Zn3S2Te (No. 119) ((001) biaxial strain, ε_∥ = -4.5%, ε_⊥ = 0) was studied in SevenNet-0 (machine-learned potential) (remark: without LO-TO splitting), where its top zone-centre optical mode equals 303 1/cm.